Simulation summary

B3LYP-D4/C-PCM with 12 explicit outer waters predicts that aqueous [WOF4(OH)]⁻ (octahedral, singlet) has an average W–F bond length of 1.954 angstrom, a d$_{avg}$(W=O) of 1.717 angstrom, an average W–O(hydroxide) bond length of 1.873 angstrom, a number of solute–H···OH₂ hydrogen bonds to the outer waters of 1 and a number of solute–outer water hydrogen bonds with the solute as acceptor of 4.